r2SCAN+U shifted to the HSE06 gap predicts that orthorhombic CeZr$_{2}$MoO$_{8}$ (Cmmm, No. 65) has a refractive index at 589 nm (along a) of 2.43, a refractive index at 589 nm (along b) of 2.41 and a refractive index at 589 nm (along c) of 2.30.